rev-vdW-DF2 predicts that the reaction Ru(dmbd)(CO)3* + O* → Ru(CH3C(CH)C(CH2)CH3)(CO)3* + OH* on Ru(0001) (dmbd: 2,3-dimethylbutadiene) has a C–H distance in the transition state, breaking bond of 1.35 Å, a length of the forming H-O bond in the transition state of 1.32 Å, an imaginary frequency of the transition state (magnitude, rigid slab) of 1453 cm⁻¹, a net Bader charge on the adsorbate in the activated complex of -1.62 e and a ΔZPE‡ (forward) of -0.14 eV. rev-vdW-DF2 gives the reaction CCH2CHC* + O* → CCHCHC* + OH* on the Ir(111) surface a C–H distance in the transition state, breaking bond of 1.42 Å, a length of the forming H-O bond in the transition state of 1.26 Å, an imaginary frequency of the transition state (magnitude, rigid slab) of 1569 cm⁻¹, a net Bader charge on the adsorbate in the activated complex of -1.16 e and a ΔZPE‡ (forward) of -0.18 eV. rev-vdW-DF2 predicts that *CH3C(O)CHCHCHCHCH → *CH2C(O)CHCHCHCHCH + *H over Mo(110) has a C–H distance in the transition state, breaking bond of 1.46 Å, an imaginary frequency of the transition state (magnitude, rigid slab) of 940 cm⁻¹, a net Bader charge on the adsorbate in the activated complex of -2.22 e and a ΔZPE‡ (forward) of -0.15 eV. rev-vdW-DF2 gives the reaction CH3CO* + O* → CH2CO* + OH* on the Co(0001) surface a C–H distance in the transition state, breaking bond of 1.52 Å, a length of the forming H-O bond in the transition state of 1.17 Å, an imaginary frequency of the transition state (magnitude, rigid slab) of 1272 cm⁻¹, a net Bader charge on the adsorbate in the activated complex of -1.40 e and a ΔZPE‡ (forward) of -0.16 eV. rev-vdW-DF2 predicts that the reaction Rh(acac)3* → Rh(CH3C(O)CHC(CH2)O)(acac)2* + H* on Rh(111) precovered with 5.1 H per nm² (1.57 nm² cell, acac: acetylacetonate) has a C–H distance in the transition state, breaking bond of 1.39 Å, an imaginary frequency of the transition state (magnitude, rigid slab) of 669 cm⁻¹, a net Bader charge on the adsorbate in the activated complex of -0.60 e and a ΔZPE‡ (forward) of -0.13 eV.